Calculated properties

the reactant complex of the gas-phase ligand exchange TiCpCl3 + AlH3 → TiHCpCl2 + AlH2Cl (singlet) was studied in ωB97X-D3(BJ), where its entropy relative to the separated reactants at 298 K and 1 bar equals -150.4 J/(mol K) and its overall charge on the first reactant's atoms by Hirshfeld (stockholder) partitioning equals 0.27 e.

Na on Sn's site in rutile SnO2 (P42/mnm) (in the growth that favours it most, with chemical potentials relative to the elements of -2.42 eV for Na and -3.41 eV for Sn) was studied in r2SCAN with HSE06 band edges + a polaron self-interaction correction (remark: not checked against measurements), where its defect formation energy ΔH<sub>D</sub>,q (q = -2, E<sub>F</sub> = E<sub>V</sub>) equals 9.54 eV.

Within PBE0-D3(BJ), the gas-phase reaction ZnCl2(C2H4) → ZnCl2 + C2H4 (remark: a ligand is only loosely held) is found to have a shortest Zn-C bond length to the leaving ligand in the reactant of 2.581 Å, a max. Zn-C bond length, leaving ligand in reactant of 2.585 Å, a summed Wiberg-Mayer bond order to the departing ligand of 0.13, an atoms-in-molecules (AIM) charge on the leaving ligand in the reactant of 0.11 e and a bond snapping energy (electronic, unrelaxed fragments) of 52 kJ mol⁻¹.

An O atom (bonded to 2 In and 2 Ga; 3.98 Å from the defect) at interstitial H (charge -1; as H on metal; nearest metals Ga at 1.6 Å, In at 2.1 Å, In at 2.7 Å, Zn at 3.3 Å and In at 3.4 Å) in amorphous InGaZnO<sub>4</sub> was studied in LAK on r2SCAN geometries (remark: such values missed their lab check; a learned potential made the glass; usually not the lowest form at this charge), where its ¹⁷O NMR quadrupolar coupling parameter C_Q equals 2.29 MHz.

Within r2SCAN+rVV10, SiH3(NMe2) adsorbed on θ-TaN(0001), with a full layer of NH in the places of the next N (coverage 1.12 per nm², intact) (remark: an idealized termination) is found to have an E<sub>def</sub>(surface) of 0.00 eV, an E(adsorbate in adsorbed geometry) − E(relaxed free adsorbate) of 0.00 eV, an E<sub>int</sub> between the deformed adsorbate and surface of -0.48 eV and a nonlocal dispersion contribution to the adsorption energy of -0.35 eV.

The reaction Hf(NMe2)4 → HfC4H12N2* + C2H6N* + C2H6N* (Hf(NMe2)4 = tetrakis(dimethylamido)hafnium) at a full inhibitor layer of butanethiol (bound by BuSH → C4H9S* + H*; 0.7 per nm²) on dehydrated amorphous SiO<sub>2</sub> with 1.4 free OH groups per nm² and strained, exposed Si atoms (1.45 nm² cell, gas at 10 Pa) was studied in transition-state theory on rev-vdW-DF2//r2SCAN+rVV10 (remark: not checked against measurements; an unconfirmed saddle; one patch of a glass that a learned potential made; the slab has a lower form; with estimated vibrations), where its base-10 logarithm of the unimolecular rate constant from the adsorbed state in s⁻¹ at 250 °C equals 3.2.

Within r2SCAN+rVV10, a surface O atom (bonded to H and 2 Zn; donating an H bond to O; 0.1 Å above the adsorbate-free surface's top heavy atom) beside intact adsorbed MeOH on hydroxylated wurtzite ZnO(0001) with a bridging OH density of 5.6 × 10¹⁴ cm⁻² (coverage 0.92 per nm²) (remark: the slab has an unscreened polarization field; a bond of the surface opens) is found to have an O–H bond length of 0.97 Å, an O–Zn bond length of 2.04 Å and a hydrogen-bond distance from the donated H to the O acceptor of 2.14 Å.

A Ga atom (neighbours O at 1.82, 1.89 and 1.92 Å; nearest metal Ga at 3.10 Å; 1.92 Å from the defect) with the most spin in its sphere at an O vacancy (charge +1; the missing O was bonded to 3 Ga; nearest metals Ga at 1.9 Å, Ga at 2.0 Å, Ga at 2.2 Å, Ga at 3.1 Å and Ga at 3.3 Å) in amorphous Ga<sub>2</sub>O<sub>3</sub> was studied in HSE06 on r2SCAN geometries (remark: not checked against measurements; a learned potential made the glass; this method's Ga and In couplings were 30 to 70% too small in two measured radicals; the isotropic part lacks core polarization; this form is never the stable one in HSE06), where its a<sub>iso</sub> for ⁶⁹Ga equals 2735 MHz, its principal hyperfine parameter A<sub>ii</sub>(⁶⁹Ga), smallest by absolute value equals 2661 MHz, its principal ⁶⁹Ga HFCC (middle in magnitude) equals 2662 MHz and its gallium-69 principal hyperfine parameter A of largest magnitude equals 2881 MHz.

gaseous GeH2(C2H4) (name: (ethylene)dihydridogermanium) was studied in binary-encounter-Bethe (BEB) theory on Hartree-Fock orbitals with an ωB97M-V threshold (remark: not checked against measurements), where its total electron ionization cross section at 70 eV equals 9.96 Å², its total electron ionization cross section at 100 eV equals 9.31 Å², its total electron ionization cross section at 200 eV equals 6.98 Å², its total electron ionization cross section at 500 eV equals 3.92 Å² and its total electron ionization cross section at 1000 eV equals 2.34 Å².

the gas-phase dissociation YMe2⁻ → YMe + CH3⁻ was studied in ωB97M-V//ωB97X-D3(BJ) (remark: not checked against measurements), where its ΔE of dissociation at 0 K equals 3.17 eV.

The {100}-microfaceted close-packed step (A step) on the (111) surface of elemental rhodium (Fm-3m, #225) (unreconstructed, one layer high, from the vicinal (335) surface with terraces 8.5 Å wide) was studied in DFT (PBEsol), where its E<sub>step</sub>(unrelaxed) − E<sub>step</sub>(relaxed) per step period equals 69 meV, its number of missing neighbors within 3.20 Å per step period, in excess of those of the terraces equals 2, its repeat distance along the step equals 2.67 Å and its step height h equals 2.18 Å.

An O atom (bonded to 3 In and 1 Ga; 3.67 Å from the defect) at an O vacancy holding one H (charge -1; as H on metal; the missing O was bonded to 1 In and 2 Zn; nearest metals Zn at 1.9 Å, Zn at 2.2 Å, In at 2.4 Å, In at 2.8 Å and Zn at 3.1 Å) in In-Ga-Zn oxide (amorphous, 2:1:3 metal atomic ratio) was studied in HSE06 on r2SCAN geometries (remark: such values missed their lab check; a learned potential made the glass; it may ionize in a larger cell; metals trap two of the electrons, and in HSE06 such forms are almost never as stable as charge +1), where its ¹⁷O NMR quadrupolar coupling parameter C_Q equals -2.94 MHz.